First-principles data

GGA-PBEsol predicts that Ge2 Pd2 Pt3 Si3 in Cmmm has a cell volume per atom of 15 Å³ per atom.

PET-MAD-S 1.6+D3(BJ) (machine-learned potential) gives ordered RuGe0.75Si0.25 in R3 a cell volume per atom of 14 Å³ per atom.

GGA-PBEsol predicts that B3 Ca3 Li1 Mg1 N6 in R-3m (+2.4% (0001) biaxial strain) has a cell volume per atom of 12 Å³ per atom.

GGA-PBE predicts that Zn3PbSn2P6 in P-4m2 (-3.6% biaxial strain in the (100) plane) has a cell volume per atom of 23 Å³ per atom.